PBE0-D3(BJ)/SMD//B3LYP-D4 predicts that the aqueous cleavage of the Al-O bond of Al(OH)2(H2O)-OSi(OH)3 (a cluster model of a silicate of Al) by Cl⁻ (3 further explicit waters, etchant at 1 mol/L, a path on which the metal first binds the new group) (remark: this method missed its lab check; the metal has fewer neighbors than in many solids, so may react far more easily than its film; the metal may hold too few waters; ωB97M-V's barriers on metals are below measured ones; forms with a further bridge, which can be much lower, were left out) has a maximum Gibbs energy rise from the reactants or any minimum to a later transition state at 25 °C of 61.4 kJ/mol and a log10(k$_{Eyring}$/s⁻¹) per bond at 25 °C with 1 mol/L etchant of 2.0.